Computed values

According to optB88-vdW, a (0 1 0) slab of Li2Ba2ZrS5 (C2/m, no. 12) (thickness t = 8.0 Å) has a calculated smallest direct gap of 2.115 eV.